r2SCAN+rVV10 gives the reaction Si-O + H2 → Si-H + H-O of one molecule with one Si-O bond in borosilicate glass with an atomic ratio B:Si = 4:15 (modeled as Si30B8O72) (at one 1.63 Å bond picked for a low transition state and for a low product, with the attacked Si bonded to 4 O, and the leaving O to 1 B and 1 Si at an angle of 137° to the bond) (remark: this method missed its lab check on reaction energies; the glass is a bond-switching model) a change in Gibbs free energy on reaction at 1 bar per gaseous species and 25 °C of 1.09 eV, a change in Gibbs free energy on reaction at 1 bar per gaseous species and 400 °C of 1.57 eV and a change in Gibbs free energy on reaction at 1 bar per gaseous species and 900 °C of 2.22 eV.
r2SCAN+rVV10 predicts that the reaction Si-O + CH3OH → Si-OCH3 + H-O of one molecule with one Si-O bond in organosilicate glass (SiCOH) with one methyl group to each Si (modelled as Si22C22O33H66) (at one 1.63 Å bond picked as typical, with the attacked Si bonded to 3 O and 1 C, and the leaving O to 2 Si at an angle of 130° to the bond) (remark: this method missed its lab check on reaction energies; the glass is a bond-switching model) has a change in Gibbs free energy on reaction at 1 bar per gaseous species and 25 °C of 0.62 eV, a change in Gibbs free energy on reaction at 1 bar per gaseous species and 400 °C of 1.27 eV and a change in Gibbs free energy on reaction at 1 bar per gaseous species and 900 °C of 2.09 eV.